According to DFT (r2SCAN), Ca6ZrSe8 (Fm-3m, #225) (biaxially strained by -1.2% in the (111) plane) has an elastic strain energy of 2.237 meV/atom and an average in-plane normal stress (+ tensile, − compressive) of -1.115 GPa. At the EAM (force field) level, FeCo2Pt6Ni3 (C2/m) shows a Hill shear modulus of 58.81 GPa, a Hill Young's modulus E_H of 162.0 GPa, a highest phonon frequency at q = 0 for the cell used in the calculation of 244.1 1/cm, an energy of mixing ΔE_mix (reference states: FePt2Ni and CoPt2Ni, both in space group P4/mmm) of -2.593 meV/atom, an isotropic Poisson ratio (VRH) of 0.377 and a polycrystalline longitudinal elastic wave velocity v_l of 4.249 km/s.